DFT results

With DFT-r2SCAN, we obtain for BaSrAg5Al5 (#38) an occupation n_5p per Ba atom of 6.0, a Ba 5p-band center vs. EF (occupied states) of -13.86 eV, an occupation n_4d per Ag atom of 9.8, an Ag 4d-band center vs. EF (occupied states) of -5.45 eV, an occupation n_3p per Al atom of 2.7 and an Al 3p-band center vs. EF (occupied states) of -3.05 eV.

With DFT-r2SCAN, we obtain for Nd2O2(CN2) (neodymium dioxymonocyanamide) (#164) an occupation n_2p per N atom of 3.9 and a centre of gravity of the occupied N 2p states with respect to the top of the valence band of -2.75 eV.

With DFT-r2SCAN, we obtain for YMnPt6 (#123) an occupation n_4d per Y atom of 2.2, an Y 4d-band center vs. EF (occupied states) of -3.40 eV, an occupation n_3d per Mn atom of 5.5, a Mn 3d-band center vs. EF (occupied states) of -2.85 eV, an occupation n_5d per Pt atom of 9.0 and a Pt 5d-band center vs. EF (occupied states) of -3.22 eV.

With DFT-r2SCAN, we obtain for Pr5Ru2O12 (#12) an occupation n_5d per Pr atom of 1.2, a centre of gravity of the occupied Pr 5d states with respect to the top of the valence band of -2.89 eV, an occupation n_4d per Ru atom of 5.7, a centre of gravity of the occupied Ru 4d states with respect to the top of the valence band of -3.78 eV, an occupation n_2p per O atom of 4.9 and a centre of gravity of the occupied O 2p states with respect to the top of the valence band of -2.72 eV.

With DFT-r2SCAN, we obtain for Y2Ni3GaSn4 (#115) an occupation n_4p per Ga atom of 2.3, a Ga 4p-band center vs. EF (occupied states) of -4.22 eV, an occupation n_5s per Sn atom of 1.3, a Sn 5s-band center vs. EF (occupied states) of -8.22 eV, an occupation n_5p per Sn atom of 3.0 and a Sn 5p-band center vs. EF (occupied states) of -3.54 eV.

Calculations on LaRuZnGa2 (P4/mmm) with DFT-r2SCAN yield an occupation n_3d per Zn atom of 10, a Zn 3d-band center vs. EF (occupied states) of -7.16 eV, an occupation n_4s per Ga atom of 1.2, a Ga 4s-band center vs. EF (occupied states) of -6.44 eV, an occupation n_4p per Ga atom of 2.0 and a Ga 4p-band center vs. EF (occupied states) of -2.75 eV.

Calculations on CoRhGa2 (#225) with DFT-r2SCAN yield an occupation n_4p per Ga atom of 2.2 and a Ga 4p-band center vs. EF (occupied states) of -4.56 eV.

With r2SCAN+rVV10, we obtain for C24H30N6O6S4 (#2) an occupation n_2p per C atom of 2.8, a centre of gravity of the occupied C 2p states with respect to the top of the valence band of -5.06 eV, an occupation n_1s per H atom of 0.6, a centre of gravity of the occupied H 1s states with respect to the top of the valence band of -6.92 eV, an occupation n_2p per O atom of 4.9 and a centre of gravity of the occupied O 2p states with respect to the top of the valence band of -3.94 eV.

With r2SCAN+rVV10, we obtain for C10H18N8NiO2 (#2) an occupation n_2p per N atom of 3.3, a centre of gravity of the occupied N 2p states with respect to the top of the valence band of -5.55 eV, an occupation n_1s per H atom of 0.7 and a centre of gravity of the occupied H 1s states with respect to the top of the valence band of -6.17 eV.

With r2SCAN+rVV10, we obtain for RbHgAuSe2 (P2/c) an occupation n_4p per Se atom of 4.9 and a centre of gravity of the occupied Se 4p states with respect to the top of the valence band of -2.62 eV.

Calculations on Li8Mn2Pa2O11 (#1) with r2SCAN+U yield an occupation n_3d per Mn atom of 5.2, a centre of gravity of the occupied Mn 3d states with respect to the top of the valence band of -2.63 eV, an occupation n_6d per Pa atom of 1.7, a centre of gravity of the occupied Pa 6d states with respect to the top of the valence band of -4.39 eV, an occupation n_5f per Pa atom of 1.6 and a centre of gravity of the occupied Pa 5f states with respect to the top of the valence band of -2.83 eV.

Calculations on Pt9In2Al (#123) with DFT-r2SCAN yield an occupation n_3p per Al atom of 2.1 and an Al 3p-band center vs. EF (occupied states) of -5.03 eV.

With r2SCAN+rVV10, we obtain for ErHCl (#166) an occupation n_5d per Er atom of 2.0, an Er 5d-band center vs. EF (occupied states) of -4.62 eV, an occupation n_1s per H atom of 1.1, a H 1s-band center vs. EF (occupied states) of -6.69 eV, an occupation n_3p per Cl atom of 5.3 and a Cl 3p-band center vs. EF (occupied states) of -6.60 eV.

With r2SCAN+rVV10, we obtain for Ca2NiIr (#160) an occupation n_3d per Ni atom of 8.9, a Ni 3d-band center vs. EF (occupied states) of -1.98 eV, an occupation n_5d per Ir atom of 8.5 and an Ir 5d-band center vs. EF (occupied states) of -2.44 eV.

Calculations on LaCrTiO6 (P-31c) with r2SCAN+U yield an occupation n_5d per La atom of 1.0, a centre of gravity of the occupied La 5d states with respect to the top of the valence band of -3.35 eV, an occupation n_4f per La atom of 0.2, a centre of gravity of the occupied La 4f states with respect to the top of the valence band of -2.25 eV, an occupation n_3d per Cr atom of 3.8 and a centre of gravity of the occupied Cr 3d states with respect to the top of the valence band of -3.98 eV.

Calculations on Y12Fe6Bi (Im-3) with DFT-r2SCAN yield an occupation n_4d per Y atom of 2.1, an Y 4d-band center vs. EF (occupied states) of -1.48 eV, an occupation n_3d per Fe atom of 6.8, a Fe 3d-band center vs. EF (occupied states) of -2.20 eV, an occupation n_6s per Bi atom of 1.6 and a Bi 6s-band center vs. EF (occupied states) of -11.37 eV.

Calculations on Cs2Ru(NO)Cl5·2H2O (#14) with DFT-r2SCAN yield an occupation n_5p per Cs atom of 6.0, a centre of gravity of the occupied Cs 5p states with respect to the top of the valence band of -6.76 eV, an occupation n_4d per Ru atom of 6.2, a centre of gravity of the occupied Ru 4d states with respect to the top of the valence band of -2.74 eV, an occupation n_2p per O atom of 4.6 and a centre of gravity of the occupied O 2p states with respect to the top of the valence band of -5.42 eV.

With r2SCAN+rVV10, we obtain for C7H4N2O2S2 (#14) an occupation n_2p per C atom of 2.6, a centre of gravity of the occupied C 2p states with respect to the top of the valence band of -5.19 eV, an occupation n_1s per H atom of 0.6, a centre of gravity of the occupied H 1s states with respect to the top of the valence band of -6.54 eV, an occupation n_2p per O atom of 4.4 and a centre of gravity of the occupied O 2p states with respect to the top of the valence band of -3.53 eV.

With DFT-r2SCAN, we obtain for Sr2PdCmO6 (#14) an occupation n_2p per O atom of 4.9 and an O 2p-band center vs. EF (occupied states) of -2.68 eV.

Calculations on Na8EuSn6 (#11) with DFT-r2SCAN yield an occupation n_5p per Sn atom of 3.2 and a Sn 5p-band center vs. EF (occupied states) of -1.87 eV.

With DFT-r2SCAN, we obtain for Y3PdSn2 (#62) an occupation n_4d per Y atom of 1.9, an Y 4d-band center vs. EF (occupied states) of -2.03 eV, an occupation n_4d per Pd atom of 9.3, a Pd 4d-band center vs. EF (occupied states) of -3.61 eV, an occupation n_5s per Sn atom of 1.3 and a Sn 5s-band center vs. EF (occupied states) of -7.68 eV.

With DFT-r2SCAN, we obtain for Co5Ni3 (I-4m2) an occupation n_3d per Co atom of 7.7, a Co 3d-band center vs. EF (occupied states) of -2.96 eV, an occupation n_3d per Ni atom of 8.8 and a Ni 3d-band center vs. EF (occupied states) of -2.33 eV.

Calculations on CaRh2Sn2 (#139) with DFT-r2SCAN yield an occupation n_4d per Rh atom of 8.5, a Rh 4d-band center vs. EF (occupied states) of -2.50 eV, an occupation n_5s per Sn atom of 1.4, a Sn 5s-band center vs. EF (occupied states) of -7.96 eV, an occupation n_5p per Sn atom of 2.9 and a Sn 5p-band center vs. EF (occupied states) of -3.19 eV.

Calculations on Mg2AgAl2 (#12) with DFT-r2SCAN yield an occupation n_4d per Ag atom of 9.8, an Ag 4d-band center vs. EF (occupied states) of -5.69 eV, an occupation n_3p per Al atom of 2.8 and an Al 3p-band center vs. EF (occupied states) of -3.40 eV.